ordered Zr$_{0.5}$Ti$_{0.5}$S$_{3}$ (Pm) by r2SCAN+rVV10 → compression modulus 43 GPa